{"compound": "CrRh4", "space_group": "I4/m, no. 87", "system": "+1% axial strain in the [100] direction", "method": "MGGAC", "magnetic moment per atom [μ_B/atom]": 0.34}
{"compound": "Cu2MoBr6", "space_group": "R-3, no. 148", "method": "LDA", "magnetic moment per atom [μ_B/atom]": 0.22}
{"compound": "Cu3Au-type Ni3In", "method": "PBEsol", "magnetic moment per atom [μ_B/atom]": 0.17}
{"compound": "EuAg5", "space_group": "F-43m, no. 216", "method": "PBEsol+SOC", "magnetic moment per atom [μ_B/atom]": 1.18}